DFT results

| formula | symmetry | functional | calculated lowest direct bandgap [eV] |
|---|---|---|---|
| orthorhombic copper thiophosphate | No. 31 | HSE | 2.37 |